{"formula": "polar orthorhombic (Pca21) HfO2 with Er on 6.25% of the cation sites and compensating vacancies on 1.56% of the O sites", "case": "stress-free, one quasi-random Hf30Er2O63 cell, uniform polarization reversal with the polar and spacer layers swapping roles", "xc": "LDA", "remark": "not checked against measurements", "ΔE between final and initial polarization states, E_final − E_initial, with dopants kept on their original sites [meV per formula unit]": 16.9, "c-axis spontaneous polarization, half the polarization change on switching [μC/cm2]": 51.7}
{"formula": "Ir on Ru's site in amorphous Ru50Ti50", "case": "mean over sites", "xc": "r²SCAN", "remark": "this method missed its lab check; a learned potential made the glass; sites were chosen for an easy hop of the host's atom", "relative activation energy for vacancy hopping vs Ru (barrier difference less binding) [eV]": -0.18}
{"formula": "nitrogen-on-oxygen substitutional defect in amorphous indium-gallium-zinc oxide (In:Ga:Zn molar ratio of 2:1:2)", "case": "oxygen position formerly bound to one gallium (1.90 Å) and three zinc atoms (2.05, 2.05, 2.05 Å)", "xc": "HISS", "remark": "a learned potential made the glass; not checked against measurements, and a related check on crystals missed; one site in one model", "O-vacancy filling reaction energy vs. ½N2 (q_empty = 0, q_filled = -1, EF at CBM, favorable below zero) [eV]": -0.62, "O-vacancy filling reaction energy vs. ½N2 (q_empty = +2, q_filled = -1, EF at CBM, favorable below zero) [eV]": -0.28}
{"formula": "amorphous 10:1:1 indium-gallium-zinc oxide", "case": "O atom (neighbours Ga at 1.84 Å (which has 4 O), In at 2.08 Å (5 O), In at 2.13 Å (5 O)), undefected host, quenched structure no. 1, broadening width 1 eV, energies corrected to reproduce the experimental peak in ZnO", "xc": "r2SCAN with half a core hole", "remark": "such values missed their lab check; a learned potential made the glass", "O K-edge absorption onset at a cross section of 0.25 Mb [eV]": 531.58, "intensity-weighted mean energy of the O K-edge absorption (528–548 eV) [eV]": 538.75, "O K-edge NEXAFS peak position (1st of 2) [eV]": 534.9, "energy position of oxygen K-edge XANES peak 2 of 2 [eV]": 539.9}
{"formula": "W(110) (clean surface)", "case": "reaction Hf(OiPr)4 → Hf(OiPr)3* + OiPr* (Hf(OiPr)4 = tetraisopropoxohafnium), 1.48 nm² surface unit cell", "xc": "RPBE//r2SCAN+rVV10", "remark": "not checked against measurements", "annealed-surface reaction energy, separated reactants to adsorbed products [eV]": 0.15}
{"formula": "H_i in a-In-Ga-Zn-O (In:Ga:Zn = 3:1:1)", "case": "168-atom cell, configuration 8, Fermi energy at the conduction band edge, ½H2 reference", "xc": "HISS", "remark": "a learned potential made the glass; not checked against measurements", "formation energy at the most stable site in charge state +1 [eV]": -1.24, "E_form at the most stable site (q = -1, hydride only for q = -1) [eV]": 0.76}
{"formula": "SiFCH3* dissociation to SiCH3* + F* on Si-terminated PtSi(011) (cell axes ordered b < a < c)", "xc": "rev-vdW-DF2", "remark": "not checked against measurements", "ΔrE for separately adsorbed species [eV]": -0.48}
{"formula": "low-density non-crystalline InGaZnO4 (mass density 5.24 g/cm³)", "case": "O atom (neighbours Ga at 1.93 Å (which has 4 O), Ga at 1.96 Å (4 O), Zn at 2.14 Å (4 O), In at 2.41 Å (5 O); 3.15 Å from the defect) at an O vacancy holding two H (charge 0; as two H on metals; the missing O was bonded to 2 In and 2 Zn; nearest metals Zn at 2.1 Å, In at 2.2 Å, Zn at 2.6 Å, In at 3.2 Å and Ga at 3.4 Å)", "xc": "r2SCAN ΔSCF", "remark": "not checked against measurements; a learned potential made the glass; includes a lasting rearrangement of the glass", "O 1s core-level binding energy shift relative to the O average in the defect-free film [eV]": 0.82}
{"formula": "a-SiO2 slab with 4.1 surface OH per nm²", "case": "tetrakis(dimethylamido)hafnium adsorbed on a full inhibitor layer of butylphosphonic acid (bound by BuPO3H2 + OH* → PC4H10O3* + H2O; 3.4 per nm²), less one molecule per cell,, 1.45 nm² surface unit cell", "xc": "ωB97M-V//r2SCAN+rVV10", "remark": "not checked against measurements; one patch of a glass that a learned potential made; the slab has a lower form", "adsorption energy for molecular (undissociated) adsorption, negative if favorable [eV]": -1.54}
{"formula": "amorphous 5:1:3 indium-gallium-zinc oxide", "case": "O atom (bonded to 1 In and 3 Zn; 2.54 Å from the defect) at interstitial H (charge -1; as H on metal; nearest metals Zn at 1.7 Å, In at 1.7 Å, Zn at 2.5 Å, In at 3.1 Å and In at 3.3 Å)", "xc": "r²SCAN", "remark": "not checked against measurements; a learned potential made the glass; usually not the lowest form at this charge; without the cell's charged background, about 0.2 eV higher per unit of positive charge; with the core hole its sign may differ", "initial-state ΔBE(O 1s) vs. the O mean in the defect-free film [eV]": 0.08, "initial-state contribution to the O 1s binding energy shift, referenced to the same atom with no defect present [eV]": -0.33}
{"formula": "isolated Ti⁰–Lu⁰ atom pair", "case": "head-on approach along the lowest potential curve found, at the stated c.m. energy", "xc": "scalar-relativistic LDA", "remark": "not checked against measurements", "r_min(E = 1000 eV) [Å]": 0.610, "r_min(E = 3000 eV) [Å]": 0.4382}
{"formula": "amorphous 4:1:1 indium-gallium-zinc oxide", "case": "metal with a share of the trapped electrons at interstitial H (charge -1; with two electrons trapped on metals)", "xc": "r2SCAN ΔSCF", "remark": "not checked against measurements; a learned potential made the glass; some sites may ionize in a larger cell; some sites aren't minima in HSE06; most sites include a lasting rearrangement of the glass; most sites are probably less stable than at charge +1", "1σ scatter in ΔEB(In 3d) over 23 sites where the atom is In [eV]": 0.21}
{"formula": "bare WC(0001), ending in W", "case": "reaction aniline → NHPh* + H* (by N-H scission), A = 0.88 nm², P = 10 Pa", "xc": "transition-state theory on rev-vdW-DF2//r2SCAN+rVV10", "remark": "this method missed its lab check on sticking probabilities", "Arrhenius Ea of the reaction from the adsorbed state at 250 °C [eV]": 0.74, "lg(k/s⁻¹) for the reaction starting from the adsorbed state, 250 °C": 6.3, "log kb (base 10, backward reaction, s⁻¹) at 250 °C": 4.2, "log10 of the fraction of impinging molecules that react at 250 °C": 0.0}
{"formula": "gaseous Ru(CO)(N2)", "case": "name: carbonyl(dinitrogen)ruthenium", "xc": "ωB97X-D3(BJ)", "Ru–C distance [Å]": 1.879, "Ru–N distance (center to ligand) [Å]": 2.048, "angle subtended at Ru by C and N [degrees]": 180}
{"formula": "scission of surface-bound CH3CH into surface-bound CH3 and CH on the Al/Ni termination of NiAl(110)", "xc": "RPBE//rev-vdW-DF2", "forward activation barrier from the adsorbed reactant [eV]": 1.12}
{"formula": "CH3NH adsorbed on Al-terminated Al3Ta(110)", "xc": "rev-vdW-DF2", "nearest surface Al distance from adsorbate N [Å]": 2.00, "length of the C–H bond in the adsorbed state [Å]": 1.10, "length of the C–N bond in the adsorbed state [Å]": 1.48, "length of the N–H bond in the adsorbed state [Å]": 1.03}